DFT results

Crystal, System, Functional, Remark, Result
O vacancy decorated with 2 F atoms near the amorphous Al2O3/amorphous In3GaZn2O8 interface, 0.4 Å from interface 1 on the amorphous Al2O3 side, r2SCAN, one site in one model; a lower structure may be missing; not checked against measurements, "binding energy (positive if bound) relative to 2 separate atoms of interstitial F 4.8 Å into the amorphous Al2O3, Fermi level at the VBM of amorphous In3GaZn2O8 1.06 eV; EB (bound if positive) relative to 2 separate interstitial F atoms at 4.8 Å in a-Al2O3, for EF = E_midgap(a-In3GaZn2O8) 1.06 eV; BE (positive if bound) vs. 2 separate interstitial F 4.8 Å into a-Al2O3, EF set at the a-In3GaZn2O8 CBM 1.06 eV"
CoSi2, "B step (close-packed, with a triangular microfacet) on the (111) surface, fluorite structure, unreconstructed, terrace ending in a whole Si-Co-Si layer, one layer high, from the vicinal (331) surface with terraces 7.6 Å wide, lowest-energy edge termination in PBEsol at midway chemical potentials, whose least coordinated atom is Co with 6 neighbours, stoichiometric, mean over the Si atoms with 7 neighbours within 2.76 Å", PBEsol, -, outward displacement from the bulk position normal to the vicinal surface -0.06 Å; average relative bond-length change Δd/d_bulk -0.8 %